Computed values

Al2Ni2Ba (C2/m) was studied in DFT-PBEsol (remark: without LO-TO splitting), where its highest-frequency Γ mode without LO–TO splitting equals 344 cm-1.

Within DFT-HSE06, LuSbSe (I4/mmm) (remark: without LO-TO splitting) is found to have a highest-frequency Γ mode without LO–TO splitting of 170 cm-1.